[r2SCAN+rVV10] unsupported (112) nanosheet comprising 8 cationic layers of t-ZrO2 (P42/nmc), orientation given for a 3.6 × 3.6 × 5.2 Å bulk cell, each surface carrying 1 adsorbed NH3 per 37 Å² (remark: not checked against measurements; it may have no barrier to the lower form; sensitive to the arrangement of H; only metastable): cation interlayer distance d_7,8, counted from the higher-vacuum-level face = 1.671 Å
[r2SCAN+rVV10] unsupported (101) nanosheet comprising 8 cationic layers of orthorhombic Pca21-Hf0.5Zr0.5O2, polar axis [001], Hf planes alternating with Zr planes, NH-for-O substitution at a coverage of 1 per 37 Å² on each surface (remark: not checked against measurements): distance between cation planes 7 and 8, counting from the positively polarised side = 1.572 Å